[DFT-r2SCAN] Rh2CuAl5 (space group Pm): ⟨d⟩ from the Rh site to its 12 NNs = 2.716 Å